## Fe5Ni7 (C2/m)
DFT (PBEsol) results
lattice constant a: 10.52 Å
lattice constant b: 3.471 Å
lattice constant c: 7.087 Å
density: 8.860 g/cm³
mean distance to the nearest neighbour: 2.447 Å
β of the conventional cell: 90.60 °

## Au4 Ba1 Bi4 (#87)
DFT-LDA results
volume: 26 Å³ per atom

## NaAg3HfTe4 (P-43m), +1.6% uniaxial strain along [001]
HSE06 hybrid DFT results
density: 5.744 g/cm³
mean distance to the nearest neighbour: 2.803 Å
shortest distance from Te to its first shell of neighbours: 2.725 Å
longest distance from Te to its first shell of neighbours: 3.069 Å
mean transverse strain: -0.544 %

## Zn2SnO4 (C2/m)
OFR2 results
calculated smallest direct gap: 1.287 eV

## Al3 Au1 Hf3 Rh2 (#189)
SevenNet-0 (machine-learned potential) results
remark: doubtful: it relaxed to a cell whose proportions differ from the given one's by over 8%; without LO-TO splitting
highest zone-center phonon frequency: 285 cm⁻¹

## Ba4 O9 Ta2 (#176), uniaxially strained by +2.4% along [1-100], zero transverse strain
r2SCAN meta-GGA results
calculated smallest direct gap: 4.519 eV

## La4ZnAg5 (Amm2)
DFT (PBEsol) results
bulk modulus: 55 GPa

## Hf10 In6 N1 (#162)
MS-B86bl results
density of states within about 0.4 eV of the Fermi level: 0.734 states/eV per atom